When AuNaH2O2 (Pm) (at 12 GPa) is calculated with SCAN (remark: doubtful: the cell's symmetry or starting geometry may have kept it from a lower structure), the density of electronic states g(E) within roughly 0.2 eV on either side of the Fermi level is 0.082 states/eV per atom.

We ran LAK on Ti2SnPb3O9 (Cmmm) (remark: doubtful) and found that its conduction-band effective mass is 3.44 m₀.

We ran PBEsol+D3 on Cd3MgS2Se2 (P3m1) and found that its conduction-band effective mass is 0.12 m₀.

We ran PBE on CeS (Fm-3m) and found that its Poisson's ratio (Voigt–Reuss–Hill average) is 0.258, its longitudinal wave speed c_L in a polycrystal is 4.950 km/s, its transverse elastic wave velocity in the polycrystal is 2.827 km/s and its Debye temperature from elastic constants is 328.6 K.